{"formula": "Zn3CdSTe3", "sg": "Pm", "case": "neutral tellurium vacancy (VTe) (site 2 of 3), 32-atom host supercell", "xc": "DFT (PBEsol)", "computed maximum bandgap in the neighbourhood of the Fermi energy [eV]": 1.260, "computed E_gap (HOMO-LUMO) [eV]": 1.260}
{"formula": "MgLa3Al2", "sg": "P-3m1", "case": "Zr substituting for La (next to 4 Al and 4 Mg), 1 in 18", "xc": "DFT (PBEsol)", "density of states N(E) averaged over approximately E_F ± 0.4 eV [states/eV per atom]": 0.728}